r2SCAN+rVV10 run on Rh2SiSe5 in Pnnm finished: average volume per atom = 20.5 A^3/atom
r2SCANh run on TaMgLu2O5N in P21 finished: computed band gap = 3.55 eV
r2SCAN+U run on copper nickel oxide (CuNi3O4) in C2/m finished: magnetic moment per atom = 0.00 Bohr magnetons per atom
G0W0 from HSE06 with spin-orbit coupling run on Na2ZnSn in P63/mmc, start: HSE06 finished: G₀W₀ margin of the topological class = 0.53 eV, signed inversion gap at the G0W0 level (negative when bands are inverted) = 0.53 eV
r2SCAN+rVV10 run on Sr3GeBr2 in Immm finished: enthalpy of formation = -1.56 eV per atom
r2SCAN+rVV10 run on copper selenide (Cu2Se3) in R-3m finished: enthalpy of formation = -0.14 eV per atom
r²SCAN run on cadmium gallium zirconium oxide (CdGa2ZrO6) in C2/c finished: enthalpy of formation = -2.36 eV per atom
r²SCAN run on lanthanum palladium silicide (LaPd6Si3) in P4212 finished: average volume per atom = 17.1 A^3/atom
r2SCAN+U run on Mg2In2O5 in C2/c, no spin finished: average volume per atom = 11.4 A^3/atom
r²SCAN run on Heusler InFeCo2(100) surface finished: electron work function = 4.21 eV
r2SCAN+rVV10 run on silver zinc scandium selenide (AgZn3ScSe5) in C2221 finished: average volume per atom = 24.2 A^3/atom
r²SCAN run on Ti3MgLi2Sb2Te3 in P63mc finished: density = 5.24 g/cm^3, decomposition energy (negative if stable) = 90 meV per atom, atomization energy per atom = 3.59 eV per atom, electronic DOS g(EF) = 0.14 per eV per atom
diffusion Monte Carlo on cohesion (with LDA's fixed nodes, against r2SCAN) run on calcite-type AlBO3 in R-3c finished: diffusion Monte Carlo correction to the cohesive energy = -0.04 eV per atom
r²SCAN run on manganese aluminum silicide (MnAlSi2) in Cmcm (remark: the magnetic order is undecided) finished: maximum local moment m_max = 2.31 Bohr magnetons, magnetization = 0.42 T, absolute spin polarisation at the Fermi level = 9 %, magnetic energy difference ΔE = E_other − EFM (lowest-energy other order) = 0.0 meV per magnetic atom
r²SCAN run on sodium strontium tantalum oxide (NaSr8Ta3O15) in P63/m finished: density = 5.66 g/cm^3, atomization energy per atom = 6.04 eV per atom
r²SCAN run on GeVO4 in Cmmm finished: enthalpy of formation = -2.21 eV per atom
r²SCAN run on (NH4)3Ta3Cl10 in R-3m finished: enthalpy of formation = -0.98 eV per atom
r²SCAN run on Ca4RuO6 in R-3c, (11-20) surface finished: E_vac − E_VBM = 2.84 eV
r²SCAN run on barium molybdenum nitride (Ba2MoN2) in P63/m (remark: the magnetic order is undecided) finished: maximum local moment m_max = 0.03 Bohr magnetons, magnetization = 0.02 T, absolute spin polarisation at the Fermi level = 65 %
an independent-particle absorption spectrum (r2SCAN, shifted to HSE06's gap) run on Nb9O25As in I-4, gap: HSE06, wavelength: 589, thickness: 500 finished: computed absorption onset relative to the band gap = 0.53 eV, refractive index at 589 nm = 2.25, birefringence Δn at 589 nm = 0.020
r²SCAN run on ZrNiAg2 in P-1 finished: enthalpy of formation = -0.21 eV per atom
PBEsol run on iron thorium nitride (FeTh2N4) in I4/mmm finished: density = 11.02 g/cm^3, decomposition energy (negative if stable) = -10 meV per atom, electronic DOS g(EF) = 0.30 per eV per atom
r2SCAN+U run on Ti2WO6 in Pmn21 finished: enthalpy of formation = -2.71 eV per atom
r²SCAN run on lithium iodide (LiI) in Fm-3m, (100) slab finished: E_vac − E_VBM = 6.34 eV [experimental value: LiI (Fm-3m): ionisation energy = 7.3 eV (photoemission threshold)]
r²SCAN run on strontium molybdenum oxide (Sr4Mo4O11) in Pba2 (remark: the magnetic order is undecided) finished: maximum local moment m_max = 0.65 Bohr magnetons, magnetization = 0.04 T
r²SCAN run on TiGe3N5 in P3m1 finished: average volume per atom = 11.5 A^3/atom
r²SCAN run on manganese aluminum silicide (Mn4Al3Si5) in P4mm finished: G-modulus = 72 GPa, Young's modulus E = 178 GPa
r2SCAN+DMFT at 600 K with a fixed double counting, paramagnetic run on nickel aluminum silicide (Ni4AlSi3) in Pm finished: band gap of the paramagnetic state from DMFT = 0.0 eV, m*/m_DFT from DMFT = 1.11, γ_DMFT per f.u. = 4.3 mJ/(mol K²), maximum DMFT instantaneous local moment √⟨m_z²⟩ = 0.95 Bohr magnetons, largest long-lived local moment along one axis in paramagnetic DMFT = 0.04 Bohr magnetons
r²SCAN run on Ti9K9SbTe17 in P3m1 (remark: the magnetic order is undecided) finished: maximum local moment m_max = 0.93 Bohr magnetons, magnetization = 0.08 T, absolute spin polarisation at the Fermi level = 100 %, magnetic energy difference ΔE = E_other − EFM (lowest-energy other order) = 0.0 meV per magnetic atom
r²SCAN run on GeIr2O6 in C2, no spin finished: density = 9.74 g/cm^3, atomization energy per atom = 4.90 eV per atom, electronic DOS g(EF) = 0.586 per eV per atom
r²SCAN run on tungsten germanide (W3Ge2) in P21/m finished: magnetic moment per atom = 0.00 Bohr magnetons per atom
r2SCAN+rVV10 run on vanadium aluminum arsenide (V2AlAs3) in Amm2 (remark: the magnetic order is undecided) finished: magnetic moment per atom = 0.05 Bohr magnetons per atom